Calculated properties

We ran PET-MAD-S 1.6 (machine-learned potential) on InHgPS [R3m] and found that its elastic constant C44 is 20.67 GPa, its Poisson's ratio (Hill average) is 0.329, its longitudinal speed of sound in a polycrystal is 3.863 km/s, its transverse speed of sound in a polycrystal is 1.951 km/s and its elastic Debye temperature is 220.4 K.
When intermetallic Sc<sub>2</sub>ZrZn<sub>3</sub> [P4/mmm] is calculated with MACE-MPA-0 (machine-learned potential), the elastic constant C44 is 69.93 GPa, the Poisson's ratio (Hill average) is 0.250, the longitudinal speed of sound in a polycrystal is 4.834 km/s, the transverse speed of sound in a polycrystal is 2.790 km/s and the elastic Debye temperature is 348.4 K.
When intermetallic BaMg<sub>2</sub>Au [R3m] is calculated with MACE-MPA-0 (machine-learned potential), the elastic constant C44 is 11.70 GPa, the Poisson's ratio (Hill average) is 0.289, the longitudinal speed of sound in a polycrystal is 2.968 km/s, the transverse speed of sound in a polycrystal is 1.617 km/s and the elastic Debye temperature is 171.3 K.
We ran MACE-MPA-0 (machine-learned potential) on intermetallic Mg<sub>3</sub>IrNi<sub>2</sub>In<sub>3</sub> [P-62m] and found that its elastic constant C44 is 31.13 GPa, its Poisson's ratio (Hill average) is 0.314, its longitudinal speed of sound in a polycrystal is 3.965 km/s, its transverse speed of sound in a polycrystal is 2.066 km/s and its elastic Debye temperature is 264.5 K.
When magnesium nickel phosphide (MgNiP) [I4/mmm] is calculated with PET-OMat-S (machine-learned potential), the elastic constant C44 is 48.95 GPa, the Poisson's ratio (Hill average) is 0.291, the longitudinal speed of sound in a polycrystal is 6.299 km/s, the transverse speed of sound in a polycrystal is 3.417 km/s and the elastic Debye temperature is 468.4 K.
When HfGeO<sub>4</sub> (hafnium germanate) [I4<sub>1</sub>/amd] is calculated with PET-OMat-S (machine-learned potential), the elastic constant C44 is 87.41 GPa, the Poisson's ratio (Hill average) is 0.311, the longitudinal speed of sound in a polycrystal is 6.561 km/s, the transverse speed of sound in a polycrystal is 3.435 km/s and the elastic Debye temperature is 502.0 K.
When potassium lithium zinc telluride (KLiZnTe<sub>2</sub>) [I-4m2] is calculated with PET-OMAD-S (machine-learned potential), the elastic constant C44 is 6.34 GPa, the Poisson's ratio (Hill average) is 0.293, the longitudinal speed of sound in a polycrystal is 2.890 km/s, the transverse speed of sound in a polycrystal is 1.563 km/s and the elastic Debye temperature is 171.9 K.
When Sn<sub>3</sub>S<sub>3</sub>Se<sub>2</sub>Te [R3] is calculated with PET-OMAD-S+D3(BJ) (machine-learned potential) (remark: doubtful: it relaxed to a cell whose proportions differ from the given one's by over 8%), the elastic constant C44 is 14.67 GPa and the Poisson's ratio (Hill average) is 0.309.
When strontium bismuth chloride (Sr<sub>2</sub>BiCl) [R-3m] is calculated with PET-OMat-S (machine-learned potential), the elastic constant C44 is 9.87 GPa, the Poisson's ratio (Hill average) is 0.332, the longitudinal speed of sound in a polycrystal is 2.545 km/s, the transverse speed of sound in a polycrystal is 1.276 km/s and the elastic Debye temperature is 128.3 K.
When RbCa2O6I [R-3] is calculated with DFT (PBEsol), the elastic constant C44 is 33.13 GPa, the highest zone-centre vibration of the computed cell is 713.8 cm⁻¹, the Poisson's ratio (Hill average) is 0.275, the longitudinal speed of sound in a polycrystal is 5.209 km/s, the transverse speed of sound in a polycrystal is 2.901 km/s and the elastic Debye temperature is 384.7 K.
When Lu<sub>2</sub>NS [R3m] is calculated with PET-OMat-S (machine-learned potential), the elastic constant C44 is 77.37 GPa, the Poisson's ratio (Hill average) is 0.219, the longitudinal speed of sound in a polycrystal is 4.741 km/s, the transverse speed of sound in a polycrystal is 2.844 km/s and the elastic Debye temperature is 367.4 K.
We ran MACE-MPA-0 (machine-learned potential) on sodium lithium yttrium antimonide (NaLi<sub>2</sub>YSb<sub>2</sub>) [P-3m1] and found that its elastic constant C44 is 32.84 GPa, its Poisson's ratio (Hill average) is 0.195, its longitudinal speed of sound in a polycrystal is 4.268 km/s, its transverse speed of sound in a polycrystal is 2.627 km/s and its elastic Debye temperature is 303.8 K.
When WB<sub>4</sub> (tungsten tetraboride) [P6<sub>3</sub>/mmc] is calculated with PET-OMAD-S (machine-learned potential), the elastic constant C44 is 152.4 GPa, the Poisson's ratio (Hill average) is 0.228, the longitudinal speed of sound in a polycrystal is 7.439 km/s, the transverse speed of sound in a polycrystal is 4.417 km/s and the elastic Debye temperature is 722.6 K.
We ran PET-OMat-S (machine-learned potential) on sodium rhodium sulfide (NaRhS<sub>2</sub>) [P-3m1] and found that its elastic constant C44 is 24.81 GPa, its Poisson's ratio (Hill average) is 0.283, its longitudinal speed of sound in a polycrystal is 5.119 km/s, its transverse speed of sound in a polycrystal is 2.814 km/s and its elastic Debye temperature is 355.0 K.
We ran MACE-MPA-0 (machine-learned potential) on intermetallic SrLaPt<sub>2</sub>Ga<sub>2</sub> [P-3m1] and found that its elastic constant C44 is 25.25 GPa, its Poisson's ratio (Hill average) is 0.358, its longitudinal speed of sound in a polycrystal is 3.163 km/s, its transverse speed of sound in a polycrystal is 1.488 km/s and its elastic Debye temperature is 173.1 K.
We ran MACE-MPA-0 (machine-learned potential) on intermetallic Ti<sub>4</sub>IrAu [P4/mmm] and found that its elastic constant C44 is 97.10 GPa, its Poisson's ratio (Hill average) is 0.323, its longitudinal speed of sound in a polycrystal is 5.122 km/s, its transverse speed of sound in a polycrystal is 2.619 km/s and its elastic Debye temperature is 345.1 K.
When intermetallic Al<sub>2</sub>HfZn<sub>3</sub> [P4/mmm] is calculated with PET-MAD-S 1.6 (machine-learned potential), the elastic constant C44 is 81.10 GPa and the Poisson's ratio (Hill average) is 0.356.
When KIBr<sub>2</sub> [R-3m] is calculated with DFT (PBEsol), the elastic constant C44 is 6.27 GPa.
We ran PET-MAD-S 1.6 (machine-learned potential) on VNbWC3 [I4mm] and found that its elastic constant C44 is 78.82 GPa, its Poisson's ratio (Hill average) is 0.289, its longitudinal speed of sound in a polycrystal is 6.760 km/s, its transverse speed of sound in a polycrystal is 3.684 km/s and its elastic Debye temperature is 562.4 K.
When tungsten ruthenium silicide (WRu<sub>2</sub>Si) [P4/mmm] is calculated with PET-MAD-S 1.6 (machine-learned potential), the elastic constant C44 is 125.0 GPa, the Poisson's ratio (Hill average) is 0.296, the longitudinal speed of sound in a polycrystal is 5.701 km/s, the transverse speed of sound in a polycrystal is 3.069 km/s and the elastic Debye temperature is 429.0 K.
When TaSi2C3 [I-4m2] is calculated with SevenNet-l3i5 (machine-learned potential), the elastic constant C44 is 1.59 GPa, the Poisson's ratio (Hill average) is 0.428, the longitudinal speed of sound in a polycrystal is 5.611 km/s, the transverse speed of sound in a polycrystal is 1.985 km/s and the elastic Debye temperature is 296.8 K.
We ran MACE-MPA-0 (machine-learned potential) on Cd2MnTe3 [P63mc] (remark: not the ground state) and found that its elastic constant C44 is 10.10 GPa, its Poisson's ratio (Hill average) is 0.352, its longitudinal speed of sound in a polycrystal is 3.250 km/s, its transverse speed of sound in a polycrystal is 1.553 km/s and its elastic Debye temperature is 157.9 K.
When CdPdNiIn [F-43m] is calculated with hybrid DFT (HSE06), the elastic constant C44 is 63.68 GPa and the Poisson's ratio (Hill average) is 0.387.
When Ga<sub>4</sub>InBSb<sub>6</sub> [P3m1] is calculated with DFT (PBEsol), the elastic constant C44 is 26.39 GPa, the Poisson's ratio (Hill average) is 0.269, the Vickers hardness (empirical estimate) is 4.372 GPa, the longitudinal speed of sound in a polycrystal is 4.018 km/s, the transverse speed of sound in a polycrystal is 2.258 km/s and the elastic Debye temperature is 247.3 K.